{"compound": "MnP-type ZrTe", "space_group": "Pnma", "method": "DFT (r2SCAN)", "thermal expansion at 300 K (a) [ppm/K]": 8.2, "thermal expansion at 300 K (b) [ppm/K]": 13.0, "thermal expansion at 300 K (c) [ppm/K]": 8.7}
{"compound": "Y3Al2", "space_group": "P42/mnm, #136", "method": "DFT (r2SCAN)", "thermal expansion at 300 K (a) [ppm/K]": 11.8, "thermal expansion at 300 K (b) [ppm/K]": 11.8, "thermal expansion at 300 K (c) [ppm/K]": 10.5}